Relaxed structures from a DFT study of an As vacancy near the interface of pseudomorphic In0.5Ga0.5P on GaAs(001)

They can include metastable forms and reference structures, such as a clean host or a free molecule. Learned potentials proposed many of the starting structures, and made any amorphous part.

A periodic cell (As47Ga76In20P48, charge -1), relaxed in r2SCAN:
191
Lattice="11.3359 0 0 0 11.3359 0 0 0 33.8213" pbc="T T T"
Ga 2.81 2.862 0.647
Ga 5.644 0.026 0.689
Ga 11.315 0.027 0.682
Ga 8.477 2.86 0.656
Ga 5.643 5.691 0.682
Ga 11.306 5.701 0.695
Ga 2.81 8.53 0.656
Ga 8.481 8.525 0.651
As 1.379 1.473 2.078
As 7.042 1.472 2.091
As 4.232 4.258 2.08
As 9.894 4.262 2.093
As 1.376 7.146 2.093
As 7.047 7.133 2.08
As 4.231 9.933 2.092
As 9.907 9.927 2.081
Ga 2.802 0.046 3.497
Ga 8.481 0.032 3.482
Ga 5.628 2.869 3.539
Ga 11.314 2.873 3.528
Ga 2.799 5.693 3.487
Ga 8.453 5.695 3.505
Ga 5.639 8.526 3.522
Ga 11.313 8.555 3.546
As 9.889 1.449 4.913
As 4.194 1.465 4.947
As 1.399 4.284 4.931
As 4.21 7.106 4.912
As 9.892 7.103 4.913
As 1.386 10.004 4.949
As 7.057 9.962 4.905
As 7.02 4.298 4.951
Ga 5.632 0.04 6.329
Ga 8.475 2.869 6.33
Ga 2.803 8.537 6.324
Ga 8.475 8.532 6.313
Ga 11.322 0.116 6.404
Ga 2.789 2.883 6.419
Ga 5.558 5.684 6.402
Ga 11.311 5.698 6.354
As 7.046 1.455 7.74
As 9.905 4.252 7.746
As 1.417 7.113 7.738
As 7.042 7.122 7.717
As 4.219 9.958 7.739
As 9.886 9.965 7.717
As 1.329 1.578 7.901
As 4.097 4.342 7.898
Ga 2.759 0.019 9.145
Ga 8.47 0.016 9.146
Ga 5.649 2.912 9.145
Ga 8.488 5.707 9.098
Ga 5.657 8.538 9.145
Ga 11.297 8.52 9.096
Ga 11.286 3.085 9.498
Ga 2.589 5.732 9.485
As 4.294 1.377 10.524
As 10.039 6.97 10.497
As 9.872 1.388 10.571
As 7.129 4.246 10.557
As 4.287 7.139 10.569
As 1.42 9.874 10.557
As 7.14 9.864 10.555
Ga 0.51 5.181 11.021
Ga 5.712 5.686 11.917
Ga 11.318 11.291 11.919
Ga 8.551 2.838 12.028
Ga 8.605 8.398 11.951
Ga 2.833 8.454 12.025
Ga 5.725 11.278 11.986
Ga 3.088 2.576 12.219
As 10.111 4.325 13.178
As 1.364 6.874 13.178
As 1.387 1.358 13.4
As 7.111 1.388 13.39
As 4.294 4.29 13.394
As 7.141 7.039 13.379
As 4.264 9.906 13.391
As 9.951 9.873 13.379
Ga 11.301 2.877 14.725
Ga 8.631 5.595 14.71
Ga 0.066 8.366 14.665
Ga 5.706 2.803 14.791
Ga 2.791 5.697 14.768
Ga 5.704 8.471 14.762
Ga 2.861 11.293 14.838
Ga 8.531 11.297 14.806
As 4.275 1.426 16.217
As 9.961 1.419 16.184
As 1.423 4.206 16.189
As 7.14 4.221 16.168
As 4.281 7.075 16.184
As 9.964 7.071 16.177
As 1.41 9.822 16.165
As 7.095 9.871 16.206
Ga 2.841 2.824 17.635
Ga 8.525 2.804 17.62
Ga 0.022 5.643 17.589
Ga 5.704 5.643 17.572
Ga 2.86 8.475 17.621
Ga 8.534 8.467 17.614
Ga 0.021 11.294 17.57
Ga 5.688 11.312 17.603
P 1.485 1.301 18.918
P 7.158 1.315 18.93
P 4.22 4.322 18.921
P 9.881 4.314 18.926
P 1.492 6.98 18.927
P 7.162 6.979 18.921
P 4.21 9.983 18.93
P 9.881 9.98 18.921
In 0.014 2.808 20.336
In 5.682 2.818 20.342
In 0.018 8.483 20.339
In 5.687 8.48 20.337
Ga 8.518 5.647 20.361
Ga 2.855 5.654 20.36
Ga 2.846 11.319 20.363
Ga 8.519 11.316 20.36
P 4.128 1.42 21.775
P 9.796 1.418 21.777
P 1.558 4.222 21.768
P 7.224 4.226 21.777
P 4.132 7.089 21.778
P 9.798 7.087 21.774
P 1.555 9.893 21.777
P 7.225 9.892 21.774
Ga 2.84 2.826 23.207
Ga 8.509 2.825 23.209
In 0.01 5.655 23.18
In 5.676 5.658 23.187
Ga 2.842 8.494 23.209
Ga 8.51 8.492 23.207
In 0.007 11.325 23.187
In 5.676 11.325 23.183
P 1.535 1.415 24.622
P 7.202 1.414 24.622
P 4.134 4.248 24.623
P 9.804 4.248 24.622
P 1.535 7.081 24.62
P 7.204 7.083 24.623
P 4.135 9.917 24.624
P 9.803 9.915 24.624
Ga 2.833 0.002 26.041
Ga 8.501 0 26.041
Ga 2.833 5.668 26.041
Ga 8.502 5.668 26.041
In 0 2.833 26.055
In 5.667 2.832 26.055
In 0 8.499 26.054
In 5.668 8.501 26.055
P 4.126 1.412 27.473
P 9.795 1.411 27.471
P 1.527 4.27 27.47
P 7.194 4.27 27.47
P 4.127 7.079 27.471
P 9.795 7.079 27.471
P 1.527 9.938 27.47
P 7.195 9.937 27.47
In 5.66 0.008 28.924
In 11.328 0.009 28.925
Ga 2.825 2.844 28.875
Ga 8.493 2.843 28.873
In 5.659 5.675 28.925
In 11.328 5.676 28.925
Ga 2.826 8.512 28.872
Ga 8.493 8.511 28.874
P 1.532 1.46 30.32
P 7.201 1.458 30.317
P 4.104 4.241 30.321
P 9.773 4.239 30.317
P 1.533 7.128 30.316
P 7.201 7.127 30.318
P 4.106 9.907 30.318
P 9.773 9.908 30.319
Ga 2.819 0.018 31.721
Ga 8.485 0.018 31.723
Ga 2.815 5.689 31.724
Ga 8.485 5.685 31.721
In 5.653 2.85 31.768
In 11.319 2.854 31.772
In 5.653 8.52 31.77
In 11.321 8.519 31.768
P 4.169 1.349 33.169
P 9.834 1.351 33.17
P 1.451 4.372 33.173
P 7.125 4.364 33.167
P 4.167 7.02 33.171
P 9.836 7.018 33.167
P 1.458 10.033 33.167
P 7.125 10.033 33.172

A periodic cell (As47Ga76In20P48, net moment 1 μB), relaxed in r2SCAN:
191
Lattice="11.3359 0 0 0 11.3359 0 0 0 33.8213" pbc="T T T"
Ga 2.828 2.831 0.632
Ga 8.496 2.832 0.629
Ga 2.831 8.5 0.628
Ga 8.5 8.5 0.63
Ga 5.665 0 0.664
Ga 5.665 5.667 0.662
Ga 11.331 5.664 0.665
Ga 11.332 11.332 0.663
As 1.4 1.433 2.067
As 7.07 1.437 2.068
As 4.258 4.229 2.064
As 9.922 4.226 2.067
As 1.404 7.105 2.064
As 7.07 7.105 2.065
As 4.259 9.896 2.065
As 9.927 9.895 2.067
Ga 8.499 -0.001 3.462
Ga 5.661 2.834 3.501
Ga 11.322 2.822 3.503
Ga 2.832 5.668 3.458
Ga 8.497 5.668 3.461
Ga 5.67 8.506 3.5
Ga 11.334 8.498 3.502
Ga 2.832 11.333 3.462
As 4.242 1.408 4.9
As 9.904 1.401 4.911
As 1.415 4.254 4.885
As 7.089 4.252 4.902
As 4.247 7.081 4.898
As 9.911 7.076 4.899
As 1.412 9.93 4.903
As 7.088 9.928 4.903
Ga 5.667 0.003 6.322
Ga 11.33 0.005 6.344
Ga 2.791 2.806 6.303
Ga 8.502 2.829 6.337
Ga 11.306 5.628 6.305
Ga 5.688 5.685 6.31
Ga 2.849 8.525 6.306
Ga 8.503 8.504 6.318
As 4.261 4.208 7.707
As 1.373 7.098 7.706
As 7.099 7.086 7.748
As 4.248 9.935 7.748
As 1.388 1.442 7.761
As 7.068 1.419 7.75
As 9.936 4.225 7.756
As 9.919 9.903 7.751
Ga 3.062 5.898 8.925
Ga 5.695 8.531 9.143
Ga 2.829 0.043 9.156
Ga 8.504 0.004 9.156
Ga 5.653 2.819 9.197
Ga 8.542 5.666 9.156
Ga 11.319 8.487 9.197
Ga 0.108 2.953 9.289
As 9.931 1.431 10.545
As 4.098 1.563 10.609
As 7.1 4.247 10.561
As 10.065 6.931 10.609
As 4.277 7.113 10.601
As 1.414 9.932 10.561
As 7.09 9.923 10.583
Ga 2.49 3.173 11.903
Ga 0.345 5.309 11.887
Ga 11.32 0.017 11.974
Ga 5.603 0.061 11.965
Ga 8.518 2.818 11.979
Ga 5.678 5.631 11.993
Ga 8.564 8.436 11.968
Ga 2.796 8.51 11.998
As 7.078 1.41 13.38
As 1.405 1.456 13.357
As 9.964 4.242 13.354
As 4.2 4.261 13.373
As 1.421 7.024 13.366
As 7.097 7.071 13.378
As 4.24 9.933 13.379
As 9.916 9.915 13.379
Ga 2.831 0.031 14.796
Ga 5.648 2.834 14.762
Ga 11.31 2.808 14.798
Ga 2.859 5.695 14.84
Ga 8.534 5.665 14.794
Ga 0.001 8.479 14.759
Ga 5.674 8.507 14.776
Ga 8.492 11.325 14.817
As 4.258 1.445 16.212
As 9.914 1.421 16.228
As 1.405 4.228 16.205
As 7.08 4.229 16.186
As 4.279 7.123 16.23
As 9.937 7.101 16.211
As 1.406 9.9 16.186
As 7.072 9.895 16.217
Ga 5.663 0.002 17.614
Ga 2.826 2.84 17.646
Ga 8.49 2.831 17.646
Ga 0.007 5.659 17.613
Ga 5.684 5.667 17.609
Ga 2.834 8.517 17.643
Ga 8.505 8.496 17.648
Ga 11.334 11.322 17.612
P 1.47 1.327 18.938
P 7.134 1.332 18.944
P 4.201 4.337 18.935
P 9.86 4.333 18.938
P 1.474 7.005 18.935
P 7.146 6.997 18.945
P 4.193 10.009 18.946
P 9.863 9.996 18.944
Ga 2.83 0.003 20.381
In 5.663 2.835 20.36
In 11.333 2.83 20.354
Ga 2.837 5.67 20.371
Ga 8.505 5.664 20.382
In 0.001 8.496 20.361
In 5.667 8.5 20.356
Ga 8.5 11.334 20.377
P 4.117 1.431 21.789
P 9.786 1.429 21.785
P 1.548 4.237 21.779
P 7.215 4.235 21.787
P 4.12 7.098 21.785
P 9.789 7.095 21.789
P 1.546 9.904 21.787
P 7.214 9.903 21.785
Ga 2.83 2.835 23.217
Ga 8.5 2.832 23.218
In 0.002 5.663 23.194
In 5.667 5.667 23.194
Ga 2.833 8.501 23.217
Ga 8.501 8.5 23.218
In 5.666 11.334 23.194
In 11.334 11.334 23.195
P 1.531 1.417 24.627
P 7.2 1.415 24.627
P 9.801 4.248 24.627
P 4.131 4.25 24.627
P 1.533 7.083 24.627
P 7.2 7.084 24.627
P 4.132 9.917 24.627
P 9.8 9.917 24.628
Ga 2.831 -0.001 26.041
Ga 2.832 5.667 26.043
Ga 8.5 5.666 26.042
Ga 8.499 11.334 26.043
In 5.665 2.832 26.055
In 11.333 2.831 26.057
In 5.666 8.5 26.056
In 11.334 8.499 26.055
P 4.131 1.403 27.469
P 9.799 1.403 27.471
P 1.532 4.261 27.469
P 7.199 4.261 27.469
P 4.132 7.071 27.47
P 9.8 7.071 27.469
P 1.532 9.929 27.469
P 7.199 9.929 27.47
Ga 2.831 2.832 28.867
Ga 8.498 2.832 28.867
In 5.665 5.666 28.918
In 11.333 5.666 28.917
Ga 2.831 8.5 28.867
Ga 8.499 8.5 28.867
In 5.665 11.334 28.917
In 11.333 11.333 28.918
P 1.545 1.441 30.311
P 7.213 1.441 30.312
P 4.116 4.223 30.311
P 9.784 4.223 30.311
P 1.545 7.109 30.311
P 7.214 7.109 30.311
P 4.117 9.891 30.311
P 9.784 9.89 30.312
Ga 2.83 5.665 31.708
Ga 8.499 5.666 31.708
Ga 2.83 11.334 31.708
Ga 8.498 11.334 31.708
In 5.663 2.832 31.753
In 11.332 2.831 31.752
In 5.665 8.501 31.753
In 11.333 8.499 31.753
P 4.185 1.325 33.158
P 9.854 1.325 33.157
P 1.473 4.338 33.157
P 7.142 4.339 33.156
P 4.186 6.993 33.156
P 9.854 6.992 33.158
P 1.475 10.006 33.156
P 7.143 10.007 33.158

A periodic cell (As47Ga76In20P48, net moment 1 μB), relaxed in r2SCAN:
191
Lattice="11.3359 0 0 0 11.3359 0 0 0 33.8213" pbc="T T T"
Ga 2.826 2.857 0.644
Ga 8.49 2.859 0.645
Ga 2.822 8.527 0.645
Ga 8.494 8.526 0.645
Ga 5.658 0.025 0.681
Ga 11.327 0.025 0.674
Ga 5.657 5.69 0.674
Ga 11.322 5.701 0.685
As 1.394 1.466 2.077
As 7.059 1.47 2.086
As 4.251 4.257 2.081
As 9.914 4.259 2.082
As 1.388 7.149 2.091
As 7.061 7.131 2.076
As 4.244 9.928 2.083
As 9.92 9.928 2.08
Ga 2.817 0.033 3.485
Ga 8.495 0.034 3.476
Ga 5.654 2.867 3.531
Ga 11.329 2.869 3.514
Ga 2.814 5.694 3.472
Ga 8.482 5.696 3.482
Ga 5.653 8.527 3.51
Ga 11.327 8.559 3.54
As 9.909 1.449 4.915
As 4.217 1.451 4.929
As 1.412 4.285 4.918
As 7.07 4.292 4.938
As 4.223 7.107 4.904
As 9.904 7.108 4.908
As 7.073 9.96 4.901
As 1.401 10.002 4.959
Ga 5.649 0.032 6.32
Ga 8.507 2.864 6.339
Ga 5.613 5.696 6.349
Ga 11.323 5.699 6.33
Ga 2.82 8.529 6.326
Ga 8.49 8.538 6.309
Ga 11.333 0.117 6.405
Ga 2.808 2.868 6.371
As 7.071 1.446 7.734
As 1.411 7.099 7.744
As 7.05 7.13 7.714
As 4.224 9.961 7.737
As 9.909 9.957 7.727
As 4.18 4.301 7.806
As 9.926 4.285 7.763
As 1.359 1.597 7.895
Ga 2.772 0.027 9.14
Ga 8.5 0.03 9.143
Ga 5.672 2.89 9.133
Ga 8.477 5.718 9.104
Ga 5.649 8.535 9.138
Ga 11.311 8.513 9.118
Ga 2.696 5.658 9.309
Ga 0.008 3.14 9.468
As 4.285 1.394 10.52
As 9.973 7.024 10.521
As 7.121 9.896 10.546
As 9.918 1.434 10.566
As 7.117 4.25 10.553
As 4.261 7.101 10.552
As 1.417 9.892 10.554
Ga 0.201 5.262 11.446
Ga 5.697 5.677 11.923
Ga 11.32 11.306 11.929
Ga 8.508 2.809 12.003
Ga 8.551 8.446 11.958
Ga 2.822 8.451 11.985
Ga 5.696 11.284 11.981
Ga 3.059 2.608 12.188
As 1.371 6.886 13.193
As 10.009 4.264 13.266
As 1.393 1.365 13.396
As 7.092 1.375 13.392
As 4.286 4.282 13.393
As 7.111 7.055 13.373
As 4.244 9.892 13.379
As 9.932 9.891 13.371
Ga 0.024 8.378 14.669
Ga 5.692 2.796 14.794
Ga 11.318 2.847 14.758
Ga 8.57 5.636 14.751
Ga 2.792 5.668 14.78
Ga 5.681 8.475 14.77
Ga 2.853 11.287 14.835
Ga 8.517 11.298 14.817
As 4.265 1.416 16.215
As 9.944 1.414 16.193
As 1.413 4.205 16.201
As 7.117 4.215 16.177
As 4.261 7.074 16.183
As 9.951 7.073 16.186
As 1.398 9.815 16.156
As 7.081 9.869 16.207
Ga 2.835 2.813 17.643
Ga 8.515 2.807 17.634
Ga 0.01 5.642 17.603
Ga 5.683 5.641 17.581
Ga 2.843 8.472 17.627
Ga 8.517 8.471 17.628
Ga 0.01 11.286 17.575
Ga 5.678 11.31 17.611
P 1.475 1.293 18.916
P 7.149 1.313 18.931
P 4.209 4.315 18.923
P 9.871 4.312 18.931
P 1.48 6.979 18.93
P 7.148 6.976 18.92
P 4.199 9.977 18.928
P 9.872 9.977 18.923
In 0.008 2.803 20.342
In 0.009 8.481 20.35
In 5.677 8.478 20.345
In 5.675 2.816 20.351
Ga 2.846 5.65 20.366
Ga 8.507 5.647 20.367
Ga 2.839 11.314 20.367
Ga 8.512 11.315 20.366
P 4.122 1.415 21.774
P 9.792 1.414 21.777
P 1.552 4.218 21.768
P 7.218 4.224 21.778
P 4.125 7.084 21.777
P 9.79 7.083 21.775
P 1.55 9.891 21.778
P 7.219 9.89 21.773
Ga 2.837 2.822 23.21
Ga 8.506 2.823 23.212
In 0.005 5.653 23.184
In 5.672 5.657 23.192
Ga 2.838 8.491 23.212
Ga 8.506 8.491 23.211
In 0.004 11.324 23.192
In 5.672 11.323 23.187
P 1.534 1.413 24.622
P 7.201 1.411 24.621
P 4.133 4.243 24.622
P 9.803 4.244 24.621
P 1.533 7.078 24.619
P 7.202 7.081 24.623
P 4.134 9.913 24.622
P 9.801 9.912 24.623
Ga 2.833 5.666 26.041
Ga 8.503 5.666 26.041
Ga 2.834 11.334 26.042
Ga 8.502 11.334 26.041
In 0.001 2.832 26.056
In 5.669 2.831 26.056
In 0.001 8.498 26.055
In 5.669 8.499 26.056
P 4.13 1.408 27.471
P 9.798 1.408 27.469
P 1.53 4.267 27.47
P 7.198 4.267 27.469
P 4.129 7.076 27.469
P 9.798 7.076 27.47
P 1.53 9.935 27.469
P 7.198 9.935 27.469
In 5.665 0.006 28.922
In 11.333 0.008 28.923
Ga 2.83 2.842 28.872
Ga 8.499 2.841 28.871
In 5.665 5.675 28.922
In 11.333 5.675 28.922
Ga 2.831 8.509 28.871
Ga 8.498 8.509 28.871
P 1.54 1.458 30.319
P 7.209 1.455 30.315
P 4.111 4.238 30.318
P 9.781 4.237 30.317
P 1.541 7.124 30.315
P 7.208 7.125 30.316
P 4.113 9.905 30.317
P 9.78 9.906 30.316
Ga 2.828 0.016 31.716
Ga 8.495 0.017 31.718
Ga 2.826 5.685 31.718
Ga 8.495 5.684 31.716
In 5.662 2.849 31.761
In 11.33 2.854 31.767
In 5.662 8.519 31.765
In 11.33 8.518 31.761
P 4.181 1.347 33.166
P 9.846 1.349 33.167
P 1.467 4.368 33.174
P 7.136 4.361 33.164
P 4.178 7.017 33.168
P 9.847 7.018 33.165
P 1.468 10.03 33.165
P 7.136 10.031 33.17

A periodic cell (As47Ga76In20P48, net moment 1 μB), relaxed in r2SCAN:
191
Lattice="11.3359 0 0 0 11.3359 0 0 0 33.8213" pbc="T T T"
Ga 2.838 2.841 0.633
Ga 8.505 2.838 0.63
Ga 2.837 8.509 0.631
Ga 8.505 8.505 0.632
Ga 0.002 0.005 0.664
Ga 5.669 0.004 0.666
Ga 0.005 5.673 0.667
Ga 5.673 5.673 0.664
As 1.407 1.444 2.066
As 7.077 1.443 2.067
As 4.269 4.236 2.07
As 9.933 4.233 2.066
As 1.411 7.116 2.07
As 7.077 7.111 2.069
As 4.264 9.903 2.07
As 9.933 9.902 2.067
Ga 2.835 0.009 3.461
Ga 8.499 -0.001 3.461
Ga 0.001 2.837 3.502
Ga 5.673 2.838 3.506
Ga 2.847 5.683 3.464
Ga 8.508 5.671 3.462
Ga 0.002 8.509 3.506
Ga 5.67 8.506 3.505
As 4.249 1.415 4.902
As 9.912 1.41 4.901
As 1.428 4.267 4.887
As 7.09 4.27 4.906
As 4.256 7.088 4.912
As 9.917 7.082 4.901
As 1.431 9.931 4.905
As 7.091 9.93 4.904
Ga 5.667 0.003 6.324
Ga 8.483 2.822 6.311
Ga 2.864 2.878 6.305
Ga 0.042 5.7 6.307
Ga 5.666 5.676 6.344
Ga 2.841 8.505 6.338
Ga 8.502 8.503 6.32
Ga 11.322 11.32 6.314
As 1.46 1.414 7.713
As 9.913 4.295 7.712
As 7.069 1.424 7.751
As 4.232 4.279 7.761
As 1.442 7.075 7.756
As 7.1 7.089 7.752
As 4.253 9.935 7.752
As 9.922 9.905 7.75
Ga 11.117 2.617 8.941
Ga 8.476 11.312 9.146
Ga 2.85 0.015 9.199
Ga 5.627 2.84 9.158
Ga 8.517 5.686 9.199
Ga 0.003 8.464 9.157
Ga 5.667 8.502 9.157
Ga 2.723 5.568 9.285
As 4.243 7.079 10.548
As 9.895 1.395 10.605
As 4.11 1.571 10.61
As 7.07 4.252 10.563
As 10.075 6.944 10.609
As 1.419 9.903 10.563
As 7.08 9.913 10.584
Ga 2.495 3.171 11.9
Ga 0.354 5.322 11.883
Ga 5.608 0.064 11.968
Ga 8.494 2.873 12.001
Ga 5.653 5.684 11.976
Ga 8.567 8.441 11.971
Ga 2.85 8.487 11.981
Ga 0.037 11.326 11.996
As 7.083 1.416 13.381
As 1.422 1.456 13.373
As 4.197 4.277 13.358
As 9.968 4.263 13.366
As 1.44 7.026 13.355
As 7.102 7.075 13.382
As 4.245 9.939 13.383
As 9.92 9.919 13.38
Ga 2.833 0.019 14.809
Ga 5.635 2.836 14.753
Ga 11.309 2.809 14.797
Ga 2.858 5.693 14.842
Ga 8.524 5.666 14.806
Ga 0.002 8.467 14.751
Ga 5.679 8.512 14.775
Ga 8.496 11.33 14.822
As 4.257 1.444 16.214
As 9.916 1.424 16.231
As 1.404 4.228 16.206
As 7.067 4.228 16.187
As 4.28 7.124 16.228
As 9.936 7.101 16.213
As 1.404 9.887 16.188
As 7.075 9.898 16.219
Ga 5.665 0.005 17.616
Ga 2.826 2.841 17.647
Ga 8.485 2.833 17.645
Ga 0.007 5.66 17.614
Ga 5.679 5.669 17.613
Ga 2.835 8.511 17.647
Ga 8.507 8.499 17.649
Ga -0.001 11.318 17.611
P 1.471 1.326 18.937
P 7.134 1.334 18.948
P 4.198 4.338 18.939
P 9.857 4.334 18.937
P 1.475 7.003 18.94
P 7.146 6.999 18.945
P 4.194 10.009 18.945
P 9.864 9.997 18.947
Ga 2.832 0.003 20.382
Ga 8.501 -0.001 20.38
In 5.663 2.837 20.363
In 11.332 2.83 20.352
Ga 2.835 5.669 20.377
Ga 8.505 5.666 20.382
In 0.002 8.497 20.363
In 5.668 8.502 20.356
P 4.118 1.432 21.79
P 9.787 1.431 21.786
P 1.546 4.235 21.781
P 7.215 4.237 21.788
P 4.12 7.099 21.786
P 9.789 7.097 21.79
P 1.548 9.905 21.788
P 7.215 9.904 21.787
In -0.001 0.001 23.196
In 5.667 0 23.196
Ga 2.831 2.836 23.218
Ga 8.502 2.834 23.219
In 0.002 5.665 23.196
In 5.668 5.669 23.197
Ga 2.835 8.503 23.219
Ga 8.502 8.502 23.219
P 1.533 1.419 24.629
P 7.202 1.418 24.629
P 4.133 4.252 24.628
P 9.802 4.25 24.629
P 1.535 7.085 24.628
P 7.202 7.086 24.629
P 4.134 9.919 24.629
P 9.801 9.919 24.629
Ga 2.834 0.002 26.043
Ga 8.502 0.001 26.044
Ga 2.835 5.67 26.044
Ga 8.503 5.669 26.044
In 0 2.835 26.059
In 5.668 2.836 26.057
In 0.001 8.503 26.057
In 5.669 8.504 26.058
P 4.134 1.407 27.471
P 9.802 1.406 27.472
P 1.535 4.265 27.471
P 7.203 4.265 27.471
P 4.135 7.075 27.472
P 9.803 7.074 27.471
P 1.534 9.933 27.471
P 7.203 9.933 27.472
In 0.001 0.002 28.92
In 5.669 0.003 28.919
Ga 2.835 2.837 28.868
Ga 8.503 2.837 28.869
In 0.002 5.671 28.919
In 5.67 5.671 28.919
Ga 2.835 8.505 28.869
Ga 8.503 8.504 28.868
P 1.55 1.447 30.313
P 7.217 1.446 30.313
P 4.121 4.228 30.313
P 9.79 4.228 30.313
P 1.55 7.114 30.313
P 7.218 7.114 30.314
P 4.121 9.896 30.314
P 9.789 9.895 30.313
Ga 2.836 0.005 31.71
Ga 8.504 0.003 31.709
Ga 2.837 5.673 31.709
Ga 8.505 5.671 31.709
In 0.003 2.839 31.756
In 5.67 2.838 31.755
In 0.002 8.505 31.755
In 5.67 8.506 31.755
P 4.191 1.332 33.16
P 9.86 1.331 33.157
P 1.482 4.347 33.159
P 7.149 4.345 33.158
P 4.192 7 33.159
P 9.861 6.998 33.16
P 1.48 10.014 33.158
P 7.149 10.013 33.159

A periodic cell (As47Ga76In20P48, charge +1), relaxed in r2SCAN:
191
Lattice="11.3359 0 0 0 11.3359 0 0 0 33.8213" pbc="T T T"
Ga 2.866 2.831 0.636
Ga 8.523 2.833 0.628
Ga 2.855 8.501 0.627
Ga 8.528 8.502 0.634
Ga 5.692 0.003 0.665
Ga 0.021 5.67 0.665
Ga 5.692 5.666 0.663
Ga 0.023 11.332 0.664
As 1.432 1.435 2.068
As 7.104 1.437 2.075
As 4.305 4.222 2.081
As 9.953 4.228 2.067
As 1.431 7.109 2.073
As 7.102 7.101 2.071
As 4.286 9.897 2.066
As 9.959 9.894 2.079
Ga 2.861 5.66 3.447
Ga 2.867 0.004 3.456
Ga 8.537 0.005 3.465
Ga 0.024 2.83 3.496
Ga 5.723 2.837 3.526
Ga 8.534 5.668 3.462
Ga 0.032 8.502 3.515
Ga 5.701 8.506 3.49
As 4.279 1.411 4.903
As 9.95 1.416 4.916
As 7.177 4.244 4.944
As 1.445 4.257 4.892
As 4.28 7.068 4.883
As 9.949 7.065 4.915
As 1.447 9.948 4.915
As 7.124 9.925 4.896
Ga 0.028 0.029 6.349
Ga 5.712 0.006 6.306
Ga 2.826 2.81 6.296
Ga 0.004 5.618 6.328
Ga 5.727 5.679 6.287
Ga 2.885 8.515 6.277
Ga 8.535 8.501 6.306
Ga 8.622 2.842 6.404
As 7.118 1.428 7.736
As 4.298 4.21 7.692
As 1.4 7.11 7.702
As 7.135 7.069 7.73
As 4.302 9.9 7.709
As 9.942 9.921 7.734
As 1.447 1.447 7.787
As 10.109 4.197 7.901
Ga 3.107 5.915 8.881
Ga 8.551 0.031 9.143
Ga 8.537 5.615 9.13
Ga 5.734 8.518 9.124
Ga 2.884 11.318 9.101
Ga 5.688 2.809 9.165
Ga 0.03 8.54 9.164
Ga 0.363 2.909 9.509
As 4.198 1.444 10.542
As 9.9 7.106 10.528
As 9.972 1.451 10.569
As 7.082 4.251 10.559
As 4.288 7.124 10.583
As 1.418 9.962 10.557
As 7.09 9.962 10.553
Ga 2.46 2.892 11.622
Ga 5.624 0.024 11.971
Ga 8.481 2.806 11.952
Ga 5.625 5.612 11.989
Ga 2.805 8.537 11.952
Ga 8.449 8.508 11.993
Ga 11.286 11.325 12.007
Ga 11.103 5.856 12.189
As 4.051 4.192 13.215
As 1.392 1.432 13.339
As 7.057 1.412 13.378
As 9.861 4.217 13.419
As 1.434 7.091 13.395
As 7.041 7.058 13.38
As 4.226 9.927 13.381
As 9.868 9.909 13.4
Ga 5.549 2.835 14.69
Ga 2.81 0.021 14.796
Ga 8.459 -0.001 14.834
Ga 11.332 2.808 14.796
Ga 2.825 5.617 14.803
Ga 5.636 8.495 14.787
Ga 11.29 8.508 14.805
Ga 8.44 5.674 14.851
As 4.227 1.442 16.2
As 9.896 1.434 16.212
As 1.378 4.225 16.216
As 6.984 4.207 16.168
As 4.225 7.088 16.195
As 9.897 7.096 16.221
As 1.382 9.91 16.197
As 7.039 9.89 16.216
Ga 5.635 0 17.612
Ga 8.445 2.829 17.627
Ga 5.632 5.662 17.612
Ga 11.306 5.658 17.625
Ga 2.803 8.495 17.636
Ga 11.304 11.333 17.619
Ga 2.805 2.83 17.654
Ga 8.47 8.5 17.659
P 1.445 1.327 18.939
P 7.107 1.329 18.935
P 4.168 4.329 18.941
P 9.818 4.325 18.923
P 1.444 6.999 18.935
P 7.109 6.992 18.935
P 4.165 9.996 18.928
P 9.838 9.998 18.941
In 5.644 2.832 20.366
In 11.302 2.832 20.354
Ga 2.809 5.666 20.38
Ga 8.475 5.662 20.379
In 5.642 8.5 20.358
In 11.314 8.499 20.366
Ga 2.809 11.329 20.379
Ga 8.477 11.335 20.379
P 4.099 1.422 21.781
P 9.767 1.425 21.782
P 1.522 4.232 21.776
P 7.196 4.232 21.785
P 4.1 7.094 21.782
P 9.767 7.09 21.78
P 1.529 9.9 21.785
P 7.195 9.9 21.78
Ga 2.815 2.83 23.214
Ga 8.487 2.831 23.221
In 5.652 5.667 23.198
In 11.32 5.666 23.197
Ga 2.82 8.498 23.221
Ga 8.486 8.498 23.217
In 5.653 11.334 23.198
In 11.321 11.335 23.198
P 1.523 1.413 24.626
P 7.191 1.412 24.627
P 4.121 4.244 24.622
P 9.791 4.245 24.626
P 1.523 7.08 24.626
P 7.192 7.081 24.626
P 4.124 9.913 24.626
P 9.791 9.912 24.624
Ga 2.828 5.664 26.043
Ga 8.496 5.665 26.044
Ga 2.829 11.333 26.044
Ga 8.496 11.332 26.044
In 5.661 2.834 26.057
In 11.331 2.833 26.058
In 5.663 8.501 26.058
In 11.33 8.501 26.058
P 4.133 1.4 27.47
P 9.801 1.4 27.47
P 1.533 4.258 27.471
P 7.201 4.258 27.471
P 4.133 7.067 27.469
P 9.801 7.068 27.47
P 1.534 9.927 27.471
P 7.202 9.926 27.471
In 0.005 0 28.919
In 5.673 0 28.918
Ga 2.838 2.832 28.868
Ga 8.507 2.831 28.869
In 0.005 5.667 28.919
In 5.672 5.668 28.919
Ga 2.839 8.499 28.868
Ga 8.506 8.499 28.868
P 1.558 1.44 30.316
P 7.226 1.438 30.314
P 4.128 4.221 30.313
P 9.799 4.22 30.316
P 1.558 7.106 30.315
P 7.225 7.107 30.315
P 4.13 9.889 30.314
P 9.796 9.889 30.313
Ga 2.849 5.666 31.71
Ga 8.517 5.667 31.708
Ga 2.849 11.334 31.708
Ga 8.517 11.334 31.709
In 0.017 2.835 31.758
In 5.682 2.835 31.751
In 0.014 8.502 31.751
In 5.683 8.503 31.755
P 4.211 1.324 33.16
P 9.877 1.323 33.163
P 1.502 4.338 33.169
P 7.164 4.337 33.159
P 4.209 6.992 33.162
P 9.877 6.994 33.16
P 1.496 10.005 33.159
P 7.167 10.006 33.165
